Computed values

LaRu2Si2 (space group I4/mmm) was studied in PBEsol, where its energy of formation equals -0.90 eV per atom.
MgPb3Se4 (space group Pm-3m) was studied in PBE (remark: doubtful: it includes the strain energy of another functional's geometry), where its energy of formation equals -0.72 eV per atom.
Within r2SCAN, AuLa (space group Cmcm) is found to have an energy of formation of -0.91 eV per atom.
Ti2HfB6 (space group R-3m) was studied in PBEsol, where its energy of formation equals -1.09 eV per atom.
PbY3S4 (space group Pm-3m) was studied in PET-OMAD-S (machine-learned potential), where its energy of formation equals -1.65 eV per atom.
Within revTPSS, Ni2CaAs2 (space group I4/mmm) (remark: doubtful: it includes the strain energy of another functional's geometry) is found to have an energy of formation of -0.67 eV per atom.
Within PBEsol, ordered Sr0.5Ca0.5Ga4 (space group Cmmm) is found to have an energy of formation of -0.42 eV per atom.
Within PET-OMAD-S (machine-learned potential), CuRuWTi (space group P4mm) is found to have an energy of formation of -0.08 eV per atom.
ZrTaC2 (space group I4_1/amd) was studied in PBEsol, where its energy of formation equals -0.84 eV per atom.
HgNaF2 (space group R-3m) was studied in PBEsol, where its energy of formation equals -1.74 eV per atom.
Within MACE-MPA-0 (machine-learned potential), BaLi5 (space group P6/mmm) is found to have an energy of formation of 0.02 eV per atom.
Within PBEsol, CuPt-ordered In0.5Ga0.5P is found to have an energy of formation of -0.27 eV per atom.
Ga2BAs2Sb (space group I-4m2) was studied in LDA (remark: doubtful: it includes the strain energy of another functional's geometry), where its energy of formation equals 0.08 eV per atom.
Ti2NbCN2 (space group I4/mmm) was studied in PBE, where its energy of formation equals -1.32 eV per atom.
Al3S2 (space group R32) was studied in PBEsol, where its energy of formation equals -0.10 eV per atom.
Within MACE-MPA-0 (machine-learned potential), VNbN2 (space group P-6m2) is found to have an energy of formation of -0.93 eV per atom.